crystal & system & theory & ⁷Li A-tensor eigenvalue with the smallest absolute value [MHz] & intermediate-magnitude principal value of the ⁷Li hyperfine tensor [MHz] & largest-magnitude principal value of the ⁷Li hyperfine tensor [MHz] \\
\hline
GaN & Li at an interstitial site neighboring a Mn dopant on a Ga site (Li$_{\mathrm{i}}$–Mn$_{\mathrm{Ga}}$), charge 0, spin 5/2, about Cs symmetry, nucleus: Li with 3 N at 1.94 to 1.99 Å, 1 Mn at 2.31 Å and 5 Ga at 2.33 to 2.45 Å, part of the defect, 2.31 Å from the atom with the most spin & HSE06 & 0.03 & 0.14 & 7.23 \\